Calculated properties

r2SCAN+SOC predicts that trigonal ordered Hf0.8Zr0.2S1.8Te0.2 (space group P3m1, trigonal) (-1.5% uniaxial strain along [11-20]) has a density of states within about 0.4 eV of the Fermi level of 0.164 states/eV per atom.
mTASK gives monoclinic CaYPt2Cd (space group C2, monoclinic) a density of states within about 0.4 eV of the Fermi level of 0.392 states/eV per atom.
HSE06 gives SnPb4Si3 (space group Amm2) a density of states within about 0.4 eV of the Fermi level of 0.330 states/eV per atom.
PBEsol predicts that BaHfSbP (space group Cm) has a density of states within about 0.4 eV of the Fermi level of 0.317 states/eV per atom, a shear modulus (Hill average) of 31.88 GPa, a Young's modulus (Hill average) of 81.65 GPa, a highest zone-centre vibration of the computed cell of 300.4 cm⁻¹, an energy of mixing from BaHfP2 and BaHfSb2 in the R-3m structure of 31.56 meV/atom and a Poisson's ratio (Hill average) of 0.281.